First-principles data

Mn4FeRu3Ni4Ga4 in P-43m was studied in AM05, where its magnetic moment per atom equals 1.01 μ_B/atom. Cl4F2SnTl2 in C2/m (+2% biaxial strain parallel to (001)) was studied in HSE06+BSE, where its electron–hole binding energy of the lowest direct excitonic state equals 0.994 eV, its E_opt (first bright exciton) equals 3.686 eV and its index of refraction n at a wavelength of 589 nm accounting for electron-hole attraction equals 2.115. Within r2SCAN meta-GGA, PdTi in P4/mmm (remark: doubtful: the cell's symmetry or starting geometry may have kept it from a lower structure) is found to have an a of 3.346 Å and a length of lattice vector c of 2.797 Å. MgSe2Te4Zn5 in P3m1 was studied in HSE06 hybrid DFT, where its calculated E_gap equals 1.66 eV.